First-principles data

## tetragonal LaSn5 (space group P4/mmm)
r2SCAN+rVV10 results
magnetic moment: 0.00 μB/atom

## K2CrO4 (space group Pnma)
r2SCAN+rVV10 results
magnetic moment: 0.00 μB/atom

## natroxalate (Na2C2O4)
r2SCAN+rVV10 results
magnetic moment: 0.00 μB/atom

## monoclinic RbFeBP2O8(OH) (space group P21/c)
r2SCAN+U results
magnetic moment: 0.00 μB/atom